Simulation summary

Compound	Case	Functional	Remark	Bond-averaged Cl-Cu ICOHP for added Cl atoms with Cu coordination number 2 [eV]	Mean BO(Cl–Cu) by ICOBI, added Cl bonded to 2 Cu
bare Cu(110) following chlorine adsorption, 2.8 × 10¹⁴ cm⁻² Cl added	surface unit cell of 0.72 nm²	r2SCAN+rVV10	from a provisional projection	-1.86	0.25